First-principles data

Mg3S2Te (Cm); HSE06; electron effective mass m* 0.25 m₀
TlLiCl4 (C2/m), ultrathin sheet, layer count 1; r2SCAN+D4; electron effective mass m* 0.64 m₀
MgBrAt (C2/m); HSE06+D3; electron effective mass m* 0.22 m₀
zinc metagermanate ilmenite; LDA; electron effective mass m* 0.23 m₀
KTlI2 (C2/m); mTASK; electron effective mass m* 0.72 m₀
In3ScS6 (P21/m); LDA; electron effective mass m* 0.16 m₀
boron monoselenide (Fmm2), ultrathin sheet, 3-layer stack; HISS (remark: doubtful); electron effective mass m* 0.29 m₀
Pb6Te3SeBr4 (P1); optPBE-vdW; electron effective mass m* 0.28 m₀
BaIn2O4 (Fd-3m); r2SCAN; electron effective mass m* 0.31 m₀
V2CaSr2O8 (Cm); HSE06 (remark: doubtful); electron effective mass m* 1.94 m₀
Zn3Cd2MgO6 (P31m); HSE06; electron effective mass m* 0.25 m₀
Cd2Pb2SnS5 (Cm); MS-PBEl; electron effective mass m* 0.30 m₀
Bi2CaF8 (I4/mmm); r2SCAN; electron effective mass m* 0.53 m₀
SnSeS (Pc); GLLB-SC; electron effective mass m* 0.29 m₀
Zn4CdS2Te3 (R3m); PBEsol; electron effective mass m* 0.10 m₀
VMoReSe5Te (Cm); r2SCAN+D3(BJ) (remark: doubtful); electron effective mass m* 2.16 m₀